Calculated properties

formula & symmetry & system & method & result & experiment \\
\hline
α-Ti & P6$_{3}$/mmc, hexagonal & +2.4% biaxial strain in the (0001) plane & GGA-PBEsol & cell parameter a 2.966 angstrom; lattice parameter c 4.490 angstrom; calculated density 4.646 g/cm3; average nearest-neighbour interatomic distance 2.824 angstrom; smallest first-neighbour distance of titanium 2.824 angstrom; d$_{max}$ from Ti to its first coordination shell 2.966 angstrom & unstrained Ti (P63/mmc): a = 2.95, c = 4.683 Å (293 K); unstrained Ti (α, hexagonal close-packed, P63/mmc): density 4.51 g/cm³ (298 K) \\
InPt$_{5}$Si & P4/mmm, tetragonal & - & GGA-PBE & cell parameter a 3.993 angstrom; lattice parameter c 7.150 angstrom; calculated density 16.29 g/cm3; average nearest-neighbour interatomic distance 2.570 angstrom & - \\